DFT results

## ZrZnAl2 (P4/mmm), on the lattice of ZrAuAl2
optB88-vdW results
remark: doubtful
Fermi-surface average of v$_{F}$: 7.762 10⁵ m/s

## ZnAgAl (#187)
vdW-DF3-opt2 results
remark: doubtful
Fermi-surface average of v$_{F}$: 8.975 10⁵ m/s

## InAgAuSn (#119)
DFT-PBEsol results
remark: doubtful
Fermi-surface average of v$_{F}$: 9.683 10⁵ m/s

## TaHf$_{2}$N (#65), constrained to the Hf$_{2}$ZrN lattice
DFT-HSE06 results
remark: doubtful
Fermi-surface average of v$_{F}$: 4.793 10⁵ m/s

## Al$_{3}$Ti (#47)
SCAN results
remark: doubtful
Fermi-surface average of v$_{F}$: 4.206 10⁵ m/s

## TiPtNiZn (I-4m2)
DFT (LDA) results
Fermi-surface average of v$_{F}$: 1.547 10⁵ m/s

## RuMo$_{2}$Ti (#216), pressure: 9 GPa
GW (G₀W₀@PBEsol) results
Fermi-surface average of v$_{F}$: 4.180 10⁵ m/s

## Pt$_{2}$PdFe (#123), uniaxial [110] strain of -1.5%
DFT-r2SCAN results
remark: doubtful
Fermi-surface average of v$_{F}$: 3.940 10⁵ m/s
spin polarisation of the electronic states near the Fermi level: -45.91 %

## Cu$_{2}$TaTi (#187)
rev-vdW-DF2 results
remark: doubtful
Fermi-surface average of v$_{F}$: 2.508 10⁵ m/s

## LuSi (Cmcm)
HISS results
remark: doubtful
Fermi-surface average of v$_{F}$: 6.508 10⁵ m/s

## MoTa$_{2}$Nb (#216), constrained to the NbW$_{2}$Mo lattice
DFT-PBEsol results
remark: doubtful
Fermi-surface average of v$_{F}$: 6.387 10⁵ m/s

## RhMnHf$_{2}$ (#123), uniaxial [110] strain of +1.6%
DFT-r2SCAN results
remark: doubtful
Fermi-surface average of v$_{F}$: 4.308 10⁵ m/s

## Ni2CuIn (P4/mmm)
DFT-HSE06 results
remark: doubtful
Fermi-surface average of v$_{F}$: 5.618 10⁵ m/s

## ZnRhSr$_{2}$ (#160)
DFT-HSE06 results
remark: doubtful
Fermi-surface average of v$_{F}$: 5.258 10⁵ m/s

## ErRbTe$_{2}$ (#166)
DFT-PBEsol results
Fermi-surface average of v$_{F}$: 0.534 10⁵ m/s
spin polarisation of the electronic states near the Fermi level: -86.77 %
largest on-site spin moment: 2.659 Bohr magnetons

## GaAu$_{2}$Mg (#123)
DFT-r2SCAN results
remark: doubtful
Fermi-surface average of v$_{F}$: 12.42 10⁵ m/s

## Rh$_{3}$Ru (#47)
DFT-r2SCAN results
remark: doubtful
Fermi-surface average of v$_{F}$: 4.585 10⁵ m/s

## AgSb (#141)
DFT-PBEsol results
remark: doubtful
Fermi-surface average of v$_{F}$: 8.313 10⁵ m/s

## L12 CuPt$_{3}$
DFT (LDA) results
remark: doubtful
Fermi-surface average of v$_{F}$: 4.035 10⁵ m/s

## CuYP$_{2}$ (#119)
DFT-r2SCAN results
remark: doubtful
Fermi-surface average of v$_{F}$: 4.871 10⁵ m/s

## CuBa (#166)
DFT-HSE06 results
remark: doubtful
Fermi-surface average of v$_{F}$: 3.887 10⁵ m/s

## ScZrRuAu (P4mm)
rev-vdW-DF2 results
remark: doubtful
Fermi-surface average of v$_{F}$: 3.759 10⁵ m/s

## BaCaPdGa (R3m)
DFT-r2SCAN results
remark: doubtful
Fermi-surface average of v$_{F}$: 3.023 10⁵ m/s

## Zn$_{2}$LiRu (#123)
vdW-DF3-opt1 results
remark: doubtful
Fermi-surface average of v$_{F}$: 5.100 10⁵ m/s